First-principles data

Crystal & System & Theory & Remark & ΔH(298 K) of reaction [eV] \\
\hline
reaction MoO2(acac)2(g) + CH3CH(CH3)OH(g) → Mo(s) + CH3C(CH3)O(g) + 4 CH3CHO(g) + 2 CO(g) & acac: acetylacetonate & ωB97M-V with measured sublimation enthalpies & this method missed its lab check & 3.48 \\
the reaction Ru(CH2CHCHCH2)(PhEt)(g) + 4 NH3(g) → Ru(s) + PhEt(g) + 4 HCN(g) + 7 H2(g) & PhEt: ethylbenzene & ωB97M-V with measured sublimation enthalpies & this method missed its lab check & 5.65 \\